Crystal & Case & Functional & Remark & Result \\
\hline
two-atom system of uncharged Na and Ag in free space & lowest electronic state found, relative to the separate atoms & scalar-relativistic CCSD(T) & not checked against measurements & interaction energy at a separation of 1.8 Å 1.617 eV; interaction energy at a separation of 2 Å -0.223 eV; interaction energy at a separation of 2.2 Å -1.090 eV \\
two-atom system of uncharged Ge and Bi in free space & lowest electronic state found, relative to the separate atoms & scalar-relativistic ωB97M-V & not checked against measurements; lacks spin-orbit coupling, which matters here & interaction energy at a separation of 1.1 Å 141.8 eV; interaction energy at a separation of 1.2 Å 90.39 eV; interaction energy at a separation of 1.3 Å 58.14 eV; interaction energy at a separation of 1.4 Å 37.41 eV; interaction energy at a separation of 1.5 Å 23.80 eV; interaction energy at a separation of 1.6 Å 14.72 eV \\